finite-field PBEsol run on α-cristobalite SiO2(101) with 4.9 single silanols per nm², those unreacted O-H bonds that were held in place (4 per cell) around the step O-HfCl3* + iPrOH → O-HfCl2(OiPr)* + HCl (earlier: HfCl4 binds at O-H and loses Cl as HCl), 1.6 nm² cell (remark: not checked against measurements; another conformer than in r2SCAN+rVV10; the product may have lower forms; each bond is taken as a local mode) finished: summed infrared intensity of their stretches (after the step, field normal to the surface) = 198 km/mol
finite-field PBEsol run on Si(100)-(2×1):H,OH (one of each per dimer, OH at the same end of every dimer in a row), those unreacted Si-H bonds that were held in place (4 per cell) around the step O-H* + SiMe3(NMe2) → O-SiMe3* + HNMe2, cell covering 1.2 square nanometres (remark: not checked against measurements; each bond is taken as a local mode) finished: summed infrared intensity of their stretches (before the step, field normal to the surface) = 57 km/mol